| compound | case | method | remark | energy change on moving the solute from its most stable site in bulk Ru to this site (negative if bound) [eV] |
|---|---|---|---|---|
| interstitial C atom at the asymmetric 53° (12 -10 -2 3)/(-4 -6 10 13) GB in hcp Ru | MLIP stability rank 24/123 (rank 1 most stable), solute coverage 0.77 atoms/nm² | DFT-PBEsol | not checked against measurements | -0.79 |